Computed values

crystal  space group  theory  formation energy from the elements [eV/atom]
BaPdCuGa  R3m  r²SCAN  -0.48